First-principles data

We ran rev-vdW-DF2 on Al incorporated on the Ta sublattice (site 2 of 2) in 6R-tantalum disulfide (1/8 substitution) and found that its average DOS within approximately ±0.4 eV of the Fermi level is 0.412 states/eV per atom.